First-principles data

BLYP run on Ru₃Ta₂Si₂ (R3m), Ni substituting for Ru (site 1 of 3), substitution level 1/12 (remark: doubtful: the moment doesn't fit the electron count, so bands are partly filled on this k-mesh) finished: net spin moment of the cell = 1.038 μB, largest spin moment on one atom = 0.222 μB
PBEsol+U run on MgZnO2 (P4/nmm), (100) surface, 9.0 Å film finished: electron affinity = 3.74 eV
r2SCAN+SOC run on RuWTi₂ (P4/mmm), (1 1 0) surface, film 10.9 angstroms in thickness finished: work function = 4.52 eV
r2SCAN meta-GGA run on Ac₄CdZnO₈ (Cmmm) (remark: doubtful) finished: hole mass (harmonic mean over directions) = 0.653 m_e